{"compound": "Cu3Ir4Si2", "space_group": "P-3m1", "method": "GGA-PBEsol", "compression modulus [GPa]": 267}